Computed values

| crystal | case | theory | Bader charge on La for defect charge state q = +2 [e] | Bader charge on La for defect charge state q = +1 [e] | Bader charge on La for defect charge state q = 0 [e] | Bader charge on La for defect charge state q = -2 [e] |
|---|---|---|---|---|---|---|
| B-diniobium pentoxide | lanthanum incorporated on the niobium sublattice (La_Nb) | r2SCAN | 2.25 | 2.24 | 2.24 | 2.20 |